DFT results

With PBEsol, we obtain for Ru3NiAl6 in Amm2 a DOS within ~0.2 eV of EF of 0.374 states/eV per atom.